Computed values

SiO$_{2}$ layer on Si$_{0.75}$Ge$_{0.25}$(001) strained to match silicon in-plane, Si dangling bond (backed by two Si and one Ge, a model of the Pb1 centre) near the interface, 1.0 Å into the Si0.75Ge0.25 from interface 1, total charge -1, reaction: Si-H → bare Si + H in a nearby bond
functional: HSE06 + transition-state theory with a kT/h prefactor
remark: one path at one site in one model; the products have a lower arrangement; this method missed its lab check
log10(k$_{reverse}$ [s⁻¹]) at 125 °C, incl. ZPE: 9.7
log10(k$_{reverse}$ [s⁻¹]) at 400 °C, incl. ZPE: 11.2

a regular N atom near the interface of Si4O5N2 on Si(001), 0.6 Å into the Si from interface 1, total charge +1, reaction: H in a bond of the channel → H on the interface's N
functional: HISS + transition-state theory with a kT/h prefactor
remark: one path at one site in one model; the products have a lower arrangement; not checked against measurements
log10(k$_{reverse}$ [s⁻¹]) at 125 °C, incl. ZPE: -1.9
log10(k$_{reverse}$ [s⁻¹]) at 400 °C, incl. ZPE: 4.4

O vacancy near the interface of HfO$_{2}$/SiO$_{2}$ on the Si(110) substrate, 0.9 Å into the amorphous HfO2 from interface 2, the first interface of SiO2 with HfO2, total charge +1, reaction: H in the O vacancy → the vacancy + H on a nearby anion
functional: HISS + transition-state theory with a kT/h prefactor
remark: one path at one site in one model; the products have a lower arrangement; not checked against measurements
log10(k$_{reverse}$ [s⁻¹]) at 125 °C, incl. ZPE: -4.6
log10(k$_{reverse}$ [s⁻¹]) at 400 °C, incl. ZPE: 2.8

near-interface V_N in a pseudomorphic Al$_{0.25}$Ga$_{0.75}$N/GaN(0001) heterostructure, 6.2 Å into the GaN from interface 2, the N face, (000-1), of GaN against Al0.25Ga0.75N, total charge +2, reaction: H in the N vacancy → the vacancy + H on a nearby anion
functional: HSE06 + transition-state theory with a kT/h prefactor
remark: one path at one site in one model; the products have a lower arrangement; not checked against measurements
log10(k$_{reverse}$ [s⁻¹]) at 125 °C, incl. ZPE: 3.4
log10(k$_{reverse}$ [s⁻¹]) at 400 °C, incl. ZPE: 7.5

O vacancy in the near-interface region of SiO$_{2}$ on polar-face 4H-SiC, 3.1 Å into the amorphous SiO2 from interface 1, the Si face, (0001), of 4H-SiC against SiO2, total charge 0, reaction: Si-Si + NH3 → Si-NH2 + H-Si
functional: HISS + transition-state theory with a kT/h prefactor
remark: one path at one site in one model; the bonds that change differ from those named; an end point may not be fully relaxed; the products have a lower arrangement; not checked against measurements
log10(k$_{reverse}$ [s⁻¹]) at 125 °C, incl. ZPE: -13.5
log10(k$_{reverse}$ [s⁻¹]) at 400 °C, incl. ZPE: -2.5

V_O close to the interface in SiO$_{2}$/Si(001) model 3, 5.7 Å into the amorphous SiO2 from interface 1, total charge 0, reaction: Si-Si + a free H atom → Si• + H-Si, or a bridge of H
functional: RPBE + transition-state theory with a kT/h prefactor
remark: one path at one site in one model; not checked against measurements
log10(k$_{reverse}$ [s⁻¹]) at 125 °C, incl. ZPE: -0.5
log10(k$_{reverse}$ [s⁻¹]) at 400 °C, incl. ZPE: 5.2

•Ge≡Ge3 defect near the GeO$_{2}$/Ge(001) interface, 1.5 Å into the Ge from interface 2, total charge 0, reaction: Ge-H + H2O → Ge-OH + H2
functional: r2SCAN+rVV10 + transition-state theory with a kT/h prefactor
remark: one path at one site in one model; the products have a lower arrangement; not checked against measurements
log10(k$_{reverse}$ [s⁻¹]) at 125 °C, incl. ZPE: -5.7
log10(k$_{reverse}$ [s⁻¹]) at 400 °C, incl. ZPE: 2.1

regular Al-O bond near the interface of Al$_{2}$O$_{3}$ on Si(001), 1.8 Å into the amorphous Al2O3 from interface 1, the upper (001) face of Si against Al2O3, total charge 0, reaction: Al-O + H2O → Al-OH + H-O
functional: r2SCAN+rVV10 + transition-state theory with a kT/h prefactor
remark: one path at one site in one model; an end point may not be fully relaxed; more than one step, with one saddle converged; not checked against measurements
log10(k$_{reverse}$ [s⁻¹]) at 125 °C, incl. ZPE: 1.3
log10(k$_{reverse}$ [s⁻¹]) at 400 °C, incl. ZPE: 6.3

Si₂Ge≡Si• defect at a HfO$_{2}$/SiO$_{2}$ dielectric on Si$_{0.5}$Ge$_{0.5}$(001) pseudomorphic to Si, 0.6 Å into the Si0.5Ge0.5 from interface 4, the lower (001) face of Si0.5Ge0.5 against SiO2, total charge +1, reaction: Si-H + H on an anion → bare Si + H2
functional: HSE06 + transition-state theory with a kT/h prefactor
remark: one path at one site in one model; this method missed its lab check
log10(k$_{reverse}$ [s⁻¹]) at 125 °C, incl. ZPE: 8.5
log10(k$_{reverse}$ [s⁻¹]) at 400 °C, incl. ZPE: 10.5